Simulation summary

We ran DFT-r2SCAN on Co on the Si site at the (131) twin boundary in C54 TiSi2 (one impurity atom per 0.73 nm², a being the shortest cell edge and c the longest) (remark: not checked against measurements) and found that its segregation energy at the most stable site, relative to a substitutional site in bulk TiSi2 (negative = favorable segregation) is -1.22 eV.
We ran DFT-r2SCAN on substitutional Mn on a Si site at the C54 TiSi2(001)/N-terminated wurtzite AlN(000-1) coincidence interface (substituting on the most compressed Si site, one solute atom per 0.79 nm², matched at 4:9 surface cells, rotated by 0.1°, AlN strained by 2.5% and 1.9%, with a the shortest axis and c the longest) (remark: not checked against measurements; an idealized interface, with no sites tried inside the AlN) and found that its segregation energy from substitutional solution in the TiSi2 bulk (negative when the solute is bound) is -0.10 eV.